DFT results

Sr$_{2}$Ir$_{3}$PtGa$_{4}$ in P-4m2; DFT-r2SCAN; principal component of the electric field gradient at the platinum site 27.3 ×10²¹ V/m²; asymmetry parameter η of the Pt EFG tensor 0.00
Co$_{2}$Ni$_{8}$Ge in C2/m; r²SCAN + spin-orbit coupling; orbital moment μ$_{L}$ of Co for spins parallel to [0.87 0 1] 0.086 Bohr magnetons